Computed values

Within LDA, C2H4N2Te2 [P21/c] (on the lattice of C2H4N2Se2) is found to have an electron band mass of 0.88 m_e.

the beryllium tin zinc selenide BeSnZnSe3 [P3m1] was studied in r2SCAN (remark: doubtful: it relaxed to a cell whose proportions differ from the given one's by over 8%), where its electron band mass equals 0.50 m_e.

the gallium aluminum phosphide GaAl2P3 [Cc] was studied in r2SCAN (remark: doubtful), where its electron band mass equals 0.33 m_e.

Within r2SCAN+rVV10, Pb4CdSeTe4 [Imm2] is found to have an electron band mass of 0.23 m_e.

SnSeO [P31] was studied in HSE06, where its electron band mass equals 0.29 m_e.

Within r2SCAN, the cesium potassium indium bromide CsK2InBr4 [I4/mmm] (at 2 GPa) is found to have an electron band mass of 0.45 m_e.

C14H12Cl6Si2 [P-1] (+1% biaxial strain in the (001) plane) was studied in HSE06+D3 (remark: doubtful), where its electron band mass equals 2.34 m_e.

C4H6O2S2 [P-1] was studied in r2SCAN+D4 (remark: doubtful), where its electron band mass equals 3.98 m_e.

the strontium potassium fluoride SrK6F8 [R-3] was studied in PBEsol, where its electron band mass equals 0.56 m_e.

Within r2SCAN, chalcopyrite silver indium sulfide [I-42d] (-1.5% uniaxial strain along [110]) is found to have an electron band mass of 0.13 m_e.

Within PBEsol, ZrCdTlKS4 [I222] is found to have an electron band mass of 0.75 m_e.

Within OFR2, LiH3NCl [P21] is found to have an electron band mass of 0.52 m_e.

ScSbSe3 [P21/m] (+1.6% biaxial strain in the (001) plane, other dimensions held) was studied in LAK, where its electron band mass equals 0.75 m_e.

ZrO2 [P42/nmc] was studied in PBEsol, where its electron band mass equals 0.76 m_e.

Within PBEsol, calcium scandate (CaSc2O4) [Pnma] (+4.5% uniaxial strain along [010]) is found to have an electron band mass of 0.99 m_e.

Within AK13, the titanium platinum nickel silicide Ti3Pt2NiSi3 [P3m1] (+2% uniaxial strain along [11-20]) is found to have an electron band mass of 0.57 m_e.

SiSSe [P21/c] was studied in GLLB-SC (remark: doubtful), where its electron band mass equals 0.91 m_e.

Within PBEsol, MnBa2P2O8 [C2/m] (-1.6% biaxial strain in the (001) plane) is found to have an electron band mass of 1.77 m_e.

Within mBEEF, ilmenite-type lithium niobate (+2.25% uniaxial strain along [1-100], other dimensions held) (remark: doubtful) is found to have an electron band mass of 2.32 m_e.

Within r2SCAN, the calcium nickel chloride CaNiCl6 [R-3] is found to have an electron band mass of 2.88 m_e.

dry ice (carbon dioxide) was studied in LDA, where its electron band mass equals 1.60 m_e.

Within r2SCAN, the barium lanthanum iron oxide BaLa2FeO6 [R-3] is found to have an electron band mass of 2.13 m_e.

Within PBEsol+D3(BJ), Be3Pb3S2Se4 [Cm] is found to have an electron band mass of 0.59 m_e.

the cadmium lanthanum yttrium oxide Cd2La3YO8 [Amm2] was studied in TASK, where its electron band mass equals 0.71 m_e.

Within HSE06, Zr2N2O [I4/mmm] (remark: doubtful) is found to have an electron band mass of 0.35 m_e.

Within r2SCAN, germanium disulfide (GeS2) [P21/c] (on the lattice of SiS2) is found to have an electron band mass of 0.82 m_e.

CBrN [Pmmn] was studied in TASK, where its electron band mass equals 1.08 m_e.

the magnesium cadmium zinc sulfide Mg4CdZnS6 [P2/m] was studied in optB88-vdW, where its electron band mass equals 0.30 m_e.

CaSc2Te4 [I422] was studied in PBEsol, where its electron band mass equals 0.95 m_e.

Within TM, CdMnSSe [Pmm2] (remark: doubtful: the gap is so narrow that the bands may be inverted) is found to have an electron band mass of 1.45 m_e.

GaCuSTe [Cc] was studied in LAK, where its electron band mass equals 0.15 m_e.

C6H4N2O [P21/c] (at 1 GPa) was studied in r2SCAN+D4 (remark: doubtful), where its electron band mass equals 6.08 m_e.